compound	symmetry	case	method	result	measured
YScAg4	P4/mmm, No. 123	Hf on the Y site, substituted fraction x = 1/4	optPBE-vdW	density of states within about 0.4 eV of the Fermi energy 0.444 states/eV per atom	-
Mo5Ag	P2/m	(100) surface, 10.7 Å film	HSE06	density of states within about 0.2 eV of the Fermi energy 0.560 states/eV per atom	-
(1 0 1) rutile SnO2 surface	-	thickness t = 5.3 Å	PBEsol	calculated energy gap 0.96 eV	bulk SnO2 (tetragonal, P42/mnm): band gap = 3.6 eV
(11-20) Zn5SSe3Te surface	R3m, No. 160	thickness t = 6.0 Å	PBEsol	conduction band minimum below the vacuum level 3.74 eV	-
Sr3YPd8	Cm, No. 8	neutral Pd vacancy (site 3 of 4), 36-atom supercell, elemental reference states	r²SCAN	E_f 1.98 eV	-
NbMo2ReS8	Pmm2, No. 25	N on the S site (next to 1 Mo and 2 Nb), substituted fraction x = 1/16	rVV10	substitutional energy 1.44 eV	-
Pd6In5Sn3	Cm, No. 8	-	PET-OMAD-S (machine-learned potential)	K0 95 GPa	-
(0 0 1) YZrGe surface	I4/mmm, No. 139	thickness t = 7.9 Å	r²SCAN	density of states within about 0.2 eV of the Fermi energy 0.970 states/eV per atom	-
CsRbCa2H6	Fm-3m, No. 225	-	PBEsol	electron effective mass 0.46 m_0	-
Y5Al3C4	P4/mbm, No. 127	P on the C site (next to 1 Al), substituted fraction x = 1/16	PBEsol	substitutional energy -0.91 eV	-
CaMgPd	Pnma	-	PBEsol	density of states within about 0.4 eV of the Fermi energy 0.410 states/eV per atom	-
Zr5Zn2Sn	Fmmm, No. 69	neutral Zn vacancy (site 1 of 2), 32-atom simulation cell	PBEsol	avg. 1NN radial relaxation around the defect (+ outward, − inward) 0.015 Å; largest displacement of a host atom 0.293 Å	-